DFT results

DFT (LDA) run on orthorhombic Ag1 Co2 Nb1 Ni2 (space group Imm2) (remark: doubtful) finished: formation energy from the elements = -0.1 eV per atom
hybrid DFT (HSE06) run on orthorhombic Au1 Cu1 Sn1 (space group Imm2) finished: formation energy from the elements = -0.1 eV per atom